First-principles data

DFT (PBEsol) gives Cr migration by the interstitial mechanism in 4H-SiC (P63mc) (path: the lowest for long-range travel within one plane, charge 0) (remark: a change of spin could lower the barrier; the supercell may bias an open shell's anisotropy; not checked against measurements) a lowest principal value of the elastic dipole difference, saddle point minus orientation-averaged ground state (positive = expansive) of -1.8 eV, a ΔP2 (ΔP1 ≤ ΔP2 ≤ ΔP3), principal values of the saddle-point elastic dipole minus the orientation-averaged ground-state dipole, positive = expansive of 4.1 eV and a largest eigenvalue of ΔPij = Pij(saddle) − ⟨Pij(ground state)⟩ averaged over orientations (positive for lattice expansion) of 37.4 eV.

rev-vdW-DF2 gives amidinate transfer from Al(Me-amd)I* to the Al/Ni-terminated NiAl(110) surface to give AlI* and Me-amd* (Me-amd: N,N'-dimethylacetamidinate) (remark: this method puts whole depositions too far uphill) a ΔrE for separately adsorbed species of 0.57 eV.

r2SCAN on r2SCAN+rVV10 geometries predicts that a surface O atom (bonded to 3 W; level with the surface's top heavy atom; one of 8 alike) of W(110) surface with a 1/2 ML (2×1) oxygen overlayer in threefold sites has a Bader charge on O in the ground state of -1.12 e and a final-state partial charge on O from Bader analysis, including the charge of the core hole of -0.76 e.

RPBE on rescaled r2SCAN geometries gives a suspended 1.03 nm diameter [001]-oriented nanowire of tungsten disilicide (I4/mmm) (48-atom W16Si32 repeat unit) (remark: this method missed its lab check on elements' work functions) a work function Φ of 4.39 eV.